Formula	Symmetry	Case	Functional	Remark	Result
gas-phase reaction Ru(Me-amd)2(CO)2 → Ru(Me-amd)(CO)2 + Me-amd	-	Me-amd: N,N'-dimethylacetamidinate	ωB97M-V//PBE0-D3(BJ)	not checked against measurements; unsure, as CCSD(T) disagrees	ΔHr(T = 298 K) 296.8 kJ mol⁻¹
cubic NTa	Fm-3m, #225	randomly distributed C_N substitutional defects, 24% of N sites, equivalent to 12.0 per 100 total lattice sites	r2SCAN on PBEsol geometries	the perfect host distorts too	approx. Ta share of PDOS(EF) 87 %; approx. N share of PDOS(EF) 11 %; approx. C share of PDOS(EF) 3 %